DFT results

Compound & Space group & Case & Functional & Electron work function [eV] \\
\hline
(001)-oriented CaNiSiH surface & Pnma & no spin & r²SCAN+rVV10 & 2.47 \\
OsSi & Pm-3m & (211) surface & DFT (r2SCAN) & 4.99 \\
(001)-oriented AcMg$_{2}$PdSi surface & I4/mmm & - & DFT (r2SCAN) & 2.51 \\
(010)-oriented Zr$_{2}$TaNb surface & Immm & - & r²SCAN+rVV10 & 4.03 \\
(311)-oriented ThO surface & Fm$\bar{3}$m & - & r²SCAN+rVV10 & 2.87 \\
(111)-oriented AuIn surface & Cmcm & - & r²SCAN+rVV10 & 4.30 \\
(001)-oriented CsCaAl$_{6}$Ge$_{2}$ surface & P4/mmm & - & DFT (PBE) & 1.38 \\
AcNiGe2 & I41/amd & (112) surface, no spin & DFT (r2SCAN) & 3.58 \\
(221)-oriented CaRh surface & Pm$\bar{3}$m & - & r²SCAN+rVV10 & 2.76 \\
(001)-oriented CsThRu$_{4}$As$_{4}$ surface & P4/mmm & - & DFT (PBE) & 1.17 \\
Yb3GeO & Pnma & (101) surface & r²SCAN+rVV10 & 2.76 \\
(001)-oriented LuTa$_{8}$Ru surface & P4/nmm & - & DFT (r2SCAN) & 3.32 \\
(110)-oriented LiGaSi surface & F$\bar{4}$3m & - & r²SCAN+rVV10 & 3.63 \\
(111)-oriented L12 Zr$_{3}$In surface & - & - & DFT (PBE) & 4.10 \\
(100)-oriented BaAuBi surface & F$\bar{4}$3m & - & DFT (PBE) & 3.32 \\
Ba4Pd11Cd2 & R-3m & (0001) surface & DFT (r2SCAN) & 1.68 \\
(311)-oriented ZrCu$_{2}$Zn surface & Fm$\bar{3}$m & - & DFT (r2SCAN) & 4.12 \\
(103)-oriented BaAl$_{2}$Si$_{2}$ surface & I4/mmm & - & DFT (r2SCAN) & 3.75 \\
(0001)-oriented Ba$_{2}$Y$_{4}$Rh$_{11}$ surface & P$\bar{3}$m1 & - & DFT (PBE) & 1.81 \\
(10$\bar{1}$0)-oriented PtPb surface & P6$_{3}$/mmc & - & DFT (r2SCAN) & 4.10 \\
TbAlCH & R-3m & (10-17) surface & DFT (r2SCAN) & 2.06 \\
LaIrAl & P4/nmm & (001) surface & DFT (r2SCAN) & 2.33 \\
BaAg & Pnma & (101) surface & DFT (r2SCAN) & 2.19 \\
(101)-oriented LiZrGa$_{2}$ surface & P4/mmm & - & r²SCAN+rVV10 & 3.57 \\
(041)-oriented Sc$_{2}$Ni$_{2}$Pb surface & Cmmm & no spin & DFT (r2SCAN) & 3.85 \\
Th7Ni3 & P63mc & (10-10) surface, no spin & DFT (PBE) & 2.99 \\
(111)-oriented L12 La$_{3}$In surface & Pm$\bar{3}$m & - & DFT (PBE) & 3.05 \\
(110)-oriented LaIn$_{3}$ surface & Pm$\bar{3}$m & - & DFT (r2SCAN) & 3.73 \\
B2 YIn & Pm-3m & (111) surface & DFT (PBE) & 3.62 \\
(100)-oriented Pd$_{3}$AuH$_{2}$ surface & Cmmm & - & r²SCAN+rVV10 & 5.19 \\
SmMg₂Si₂(111) & No. 123 & - & DFT (r2SCAN) & 3.86 \\
(0001)-oriented Ti$_{4}$As$_{5}$ surface & P$\bar{3}$m1 & - & DFT (r2SCAN) & 5.46 \\